Simulation summary

vacancy-compensated Y-doped Pca2₁ Hf0.5Zr0.5O2, Y on 12.5% of cation sites and vacancies on 3.12% of O sites, in-plane lattice fixed to the polar phase's (111) plane at -2% biaxial strain, most stable orientation of this phase, one Hf14Zr14Y4O62 special quasirandom structure / LDA (remark: not checked against measurements) / calculated E_g (counting any defect levels) 3.8 eV
the reaction MoO2Br2* → MoOBr2* + O* on Mo(110) precovered with 23.2 B per nm², 1.12 nm² cell / harmonic transition-state theory on rev-vdW-DF2 (remark: this method missed its lab check on clean surfaces' barriers; may be too fast, as any rise to the separated fragments isn't counted) / log₁₀ of the surface reaction probability per collision from the gas phase at 300 °C 0.0
one Cl atom on freestanding graphene with a single-ring hole passivated by 6 H atoms, one on each rim atom / RPBE-D3(0) on r2SCAN+rVV10 geometries (remark: r2SCAN+rVV10 missed the one such barrier measured; partly strain, at r2SCAN+rVV10's lattice constant) / energy relative to an adatom on the pristine sheet, at the transition state for passing through 0.86 eV
subsurface interstitial O under the Rh(111) surface, the most weakly bound atom of an adsorbed layer of 14.2 O atoms/nm² (8 per cell), with the others left on the surface, most stable site up to 2.15 Å deep / rev-vdW-DF2 / lowest of the three vibrational frequencies of O (host atoms fixed) 605 cm^-1 / median of the three oxygen vibration frequencies in the rigid-lattice approximation 622 cm^-1 / highest of the three O normal-mode frequencies in a rigid host 753 cm^-1
gaseous MnCp(CO)(PH3), name: carbonyl(cyclopentadienyl)(phosphine)manganese / ωB97M-V//ωB97X-D3(BJ) (remark: not checked against measurements; a ground state's spin is unsure; spin-contaminated) / VEA 0.14 eV
amorphous InGaZnO4 with 6.9 OH per nm², band of the Si-O stretch of O bonded to Ga and Si (one mode per cell) at the reacting site before the step O-H* + O-Si(SiCl3)Cl2* → (O)2Si(SiCl3)Cl* + HCl (earlier: Si2Cl6 binds at O-H and loses Cl as HCl; SiCl3 = trichlorosilyl), 1.2 nm² cell / GGA-PBEsol (remark: such values missed their lab check in r2SCAN+rVV10; one small patch, and a learned potential made the glass) / harmonic vibrational frequency 1043 cm^-1
cleavage of CH3CHCH3* into CH3CHCH2* and H* on the Al/Cu-terminated (101) surface of θ-phase CuAl2 / rev-vdW-DF2 (remark: not checked against measurements) / Δ_rE for separately adsorbed species 0.65 eV
near-interface P–H complex (P on the Si site) in HfO2/Si(001), d = 8.5 Å into Si, interface 1: upper Si(001)/HfO2 / TASK (remark: one site in one model; the passivant doesn't stay bonded at the defect; the same calculation in HSE06 missed its lab check) / +2/0 CTL with respect to the VBM of Si 0.02 eV
cleavage of the Al–Sb bond by H3PO4 in water for the AlCl2(H2O)-SbH2 cluster model of AlSb, microsolvated by 3 extra waters, 1 mol/L etchant, metal binds the entering ligand first / PBE0-D3(BJ)/SMD//B3LYP-D4 (remark: this method missed its lab check; the change with temperature is unreliable; the metal has fewer neighbors than in many solids, so may react far more easily than its film; the metal may hold too few waters; ωB97M-V's barriers on metals are below measured ones) / log10 of the per-bond transition state theory rate in s⁻¹ at 80 °C in 1 M etchant 6.0 / log10 of the per-bond transition state theory rate in s⁻¹ at 160 °C in 1 M etchant 6.9
indium phosphide, hydrogen at an interstitial site neighboring hydrogen at an interstitial site (H_i–H_i), charge 0, D2d symmetry, local vibrational mode: the 2nd highest of 3, mainly a rattling of the whole H2 molecule, 2-fold degenerate / r²SCAN / kinetic energy distribution (KED) fraction for one of the two H atoms in the defect 0.50 / E_kin(atom)/E_kin(mode) for the other of the two H atoms in the defect 0.49
a-SiO2 with 4.1 F atoms/nm², etch step (*O)2SiF2 + ClF3(g) → (*O)SiF3 + *OClF2 (ClF3 breaking the Si-O back bond; once the site has reacted with 1 HF), reacting Si: initial d(Si-F) = 1.56, 1.57 Å, d(Si-O) = 1.60, 1.60 Å, 1.60 Å bond broken, 1.45 nm² supercell / HSE06-D3(BJ)//r2SCAN+rVV10 with a ωB97M-V cluster correction (remark: not checked against measurements; one patch of a glass that a learned potential made; one site of one small amorphous model; the surface is metastable, as it has a lower form) / initial-state adsorption energy E_ad (negative for binding) -0.29 eV / ΔE (separated reactants → product) -0.27 eV
a single Ru adatom on monolayer h-BN under 1.5% of biaxial tension / r2SCAN+rVV10 (remark: this method missed its lab check on barriers) / minimum activation energy for surface diffusion by hopping 0.382 eV
glassy In2O3, In atom (bonded to 5 O; 2.10 Å from the defect) at an O vacancy (charge +2; the missing O was bonded to 3 In; nearest metals In at 2.0 Å, In at 2.1 Å, In at 2.2 Å, In at 3.4 Å and In at 3.6 Å) / r²SCAN (remark: such values missed their lab check, which had only other elements; a learned potential made the glass) / indium-115 quadrupolar coupling C_Q -176 MHz / EFG asymmetry parameter η 0.74
H2* → 2 H* on hfac-precovered Ir(211) (2.2 hfac nm⁻²), 1.82 nm² cell, hfac: hexafluoroacetylacetonate / harmonic transition-state theory on rev-vdW-DF2 (remark: this method missed its lab check on clean surfaces' barriers; it may split as it lands; the saddle is mainly another motion than the bond's breaking) / log₁₀ of the forward rate constant k_f (s⁻¹) at 200 °C 12.5 / log₁₀ of the forward rate constant k_f (s⁻¹) at 300 °C 12.5 / log₁₀ of the forward rate constant k_f (s⁻¹) at 400 °C 12.6
MgCl2 (10-14) surface, ligand transfer Cl* + Ga(CH3)3 → CH3* + GaCl(CH3)2, which hands CH3 to a top Mg atom (originally bonded to 5 Cl), 1.56 nm² slab cell / ωB97M-V//r2SCAN+rVV10 (remark: not checked against measurements) / binding energy of the reactant on the surface before reaction (negative if bound) -0.86 eV / reaction energy from the separated reactants to the separated products 1.14 eV
2×1-reconstructed (001) face of Si0.75Ge0.25 otherwise covered with hydrogen, band of the symmetric Si-H stretch of SiH3 bonded to Si (2 modes per cell) at the reacting site after the step Si2H6(g) → SiH3* + SiH3* (at the two atoms of one dimer (bare Si and bare Si)), 2.4 nm² per periodic cell / GGA-PBEsol (remark: not checked against measurements; the product may have lower forms; rough, from few k-points) / infrared intensity per cell, sum of the two in-plane polarizations 70 km/mol